Formula  Symmetry  Theory  ΔH<sub>f</sub> [eV/atom]
Na<sub>2</sub>SrCdSb<sub>2</sub>  Pmc2<sub>1</sub>, No. 26  r2SCAN+rVV10  -0.8
LaTiO<sub>3</sub>F  Cmc2<sub>1</sub>, No. 36  r2SCAN  -3.7